| formula | space group | case | method | remark | result |
|---|---|---|---|---|---|
| trichromium silicide (Cr3Si) | Pm-3n | - | rVV10 | - | density of states within about 0.4 eV of the Fermi level 0.699 states/eV per atom |
| YPdAs | P4/nmm | neutral N interstitial, 24-atom cell | PBEsol | - | density of states within about 0.4 eV of the Fermi level 0.337 states/eV per atom |
| ZrMn6GaGe5 | P-6m2 | substitutional Si on the Ge site (Si_Ge) (site 4 of 4), 1 in 15 | optB88-vdW | - | density of states within about 0.4 eV of the Fermi level 0.639 states/eV per atom; spin polarisation near the Fermi level 21.84 %; net spin moment of the cell 34.59 μB; largest spin moment on one atom 2.065 μB |
| CaMgNi2In4 | Amm2 | Zr substituting for Ca, 1 in 4 | PBEsol | - | density of states within about 0.4 eV of the Fermi level 0.452 states/eV per atom |
| La6PtSe5 | C2/m | - | r2SCAN | - | density of states within about 0.4 eV of the Fermi level 0.597 states/eV per atom |
| SrZr2Pt2 | I4/mmm | neutral missing Pt atom (v_Pt), 25-atom cell | r²SCAN+rVV10 | - | density of states within about 0.4 eV of the Fermi level 0.666 states/eV per atom |
| D011 nickel trialuminide | - | - | HSE03+SOC | - | density of states within about 0.4 eV of the Fermi level 0.243 states/eV per atom |
| L12 MnPt3 | Pm-3m | Ti substituting for Mn, 1 in 8 | HSE12s | doubtful | density of states within about 0.4 eV of the Fermi level 0.420 states/eV per atom |